DFT results

Cl diffusion along the Σ27 (115)[1-10] symmetric tilt grain boundary in fcc Cu was studied in PBEsol (remark: the same calculation in r2SCAN missed its lab check), where its Cl–V pair migration energy along [1-10] (Cu sites) equals 0.73 eV, its Cl–V pair migration energy along [55-2] (Cu sites) equals 0.99 eV, its migration activation energy E_m of interstitial(cy) Cl parallel to [1-10] equals 0.32 eV and its migration activation energy E_m of interstitial(cy) Cl parallel to [55-2] equals 1.35 eV.